Calculated properties

Formula  Space group  Functional  Remark  ΔE_mix vs. I4/m CrNi4 and I4/m MoNi4 [meV/atom]
CrMoNi8  P4/m  LDA (VWN)  doubtful: it includes the strain energy of another functional's geometry  5.477